Simulation summary

1. MoW3ReS9Te (Cm): DFT (r2SCAN) net magnetic moment 0.1 μB per atom